r²SCAN+rVV10 run on orthorhombic LuBiO2Se [Cmcm] finished: magnetic moment = 0.00 μB per atom
r²SCAN run on orthorhombic NaFe2GeN [Cmcm] finished: volume = 13.9 Å³ per atom
HSE06+D3 run on monoclinic PtBrCl [P2_1] finished: volume = 23.4 Å³ per atom
r²SCAN+rVV10 run on triclinic HgPt2I6 [P-1], non-spin-polarized finished: calculated least direct gap = 1.12 eV
r²SCAN+D4 run on monoclinic C3O3N3Br3 [Cm] finished: density = 2.96 g/cm³, energy above competing phases = 293 meV/atom
r²SCAN run on orthorhombic Mg2CoH5 [Cmcm] finished: volume = 8.0 Å³ per atom
HSE06 run on monoclinic AgAl3S5 [P2_1] finished: calculated band gap = 3.36 eV
HSE06 run on CaMgCu2P2 [P-3m1] finished: calculated least direct gap = 1.51 eV
r²SCAN+rVV10 run on orthorhombic KAuO [Cmcm] finished: volume = 20.6 Å³ per atom
r²SCAN run on monoclinic NaFe(BF4)F2 [P2/c] finished: volume = 15.1 Å³ per atom
HSE06 run on trigonal CsBaAlF6 [P3m1] finished: calculated least direct gap = 8.65 eV, density = 4.27 g/cm³, energy above competing phases = 37 meV/atom
GGA-PBE run on rhombohedral KCoS2 [R-3m] finished: calculated least direct gap = 0.87 eV
r²SCAN run on cubic LiLuMgAg [F-43m] finished: density = 6.21 g/cm³, cohesive energy = 2.62 eV/atom, states at Fermi level = 0.91 per eV per atom
r²SCAN run on Co2MoGa [Fm-3m] finished: calculated band gap = 0.00 eV
r²SCAN run on triclinic NaMn3O6 [P1] (remark: the magnetic order is undecided) finished: largest atomic moment = 4.00 μB, magnetisation = 0.00 T, lead of parallel spins over the best other order = -15 meV per magnetic atom
GGA-PBE run on LaFe2Co2 [I4/mmm] finished: largest atomic moment = 2.52 μB, magnetisation = 1.06 T, size of the spin polarisation at Fermi level = 20 %, lead of parallel spins over the best other order = 38 meV per magnetic atom